Formula; Case; Theory; Remark; Result
the reaction CH2C(CH)N* + O* → CHC(CH)N* + OH* on Mo(111); -; harmonic transition-state theory on r²SCAN+rVV10//rev-vdW-DF2; the same calculation in rev-vdW-DF2 missed its lab check on barriers; "log10(kf/s⁻¹) at 200 °C, per site at unit coverages -3.7; log10(kf/s⁻¹) at 300 °C, per site at unit coverages -0.8; log10(kf/s⁻¹) at 400 °C, per site at unit coverages 1.3; log10(k_rev/s⁻¹) at 300 °C, per site at unit coverages 2.3"
decomposition of surface-bound CH₂CHCHCH₂O to surface-bound CH₂CHCHCH₂ and oxygen adatom on Ru(101̄1); -; harmonic transition-state theory on r²SCAN+rVV10//rev-vdW-DF2; the same calculation in rev-vdW-DF2 missed its lab check on barriers; "log10 kf(200 °C) in s⁻¹ 5.4; log10 kf(300 °C) in s⁻¹ 6.9; log10 kf(400 °C) in s⁻¹ 8.0; log10(k_rev/s⁻¹) at 300 °C, per site at unit coverages -2.1"
elementary step SiH₄* → SiH₃* + H* on Si-covered Rh(111) with 9.9 preadsorbed Si atoms per nm²; 1.01 nm² cell; harmonic transition-state theory on r²SCAN+rVV10//rev-vdW-DF2; "the same calculation in rev-vdW-DF2 missed its lab check on clean surfaces' barriers; the slab's lower magnetic state isn't used"; "log10 kf(200 °C) in s⁻¹ 9.8; log10 kf(300 °C) in s⁻¹ 10.1; log10 kf(400 °C) in s⁻¹ 10.3; log10(k_rev/s⁻¹) at 300 °C, per site at unit coverages -0.3; log10 of the reaction probability per gas-surface collision at 300 °C -1.6"
decomposition of surface-bound HCOOH to surface-bound HCOO and hydrogen adatom on Ir(211); -; harmonic transition-state theory on optB88-vdW//rev-vdW-DF2; the same calculation in rev-vdW-DF2 missed its lab check on barriers; "log10 kf(200 °C) in s⁻¹ 11.6; log10 kf(300 °C) in s⁻¹ 11.8; log10 kf(400 °C) in s⁻¹ 12.0; log10(k_rev/s⁻¹) at 300 °C, per site at unit coverages 1.3; log10 of the reaction probability per gas-surface collision at 300 °C 0.0"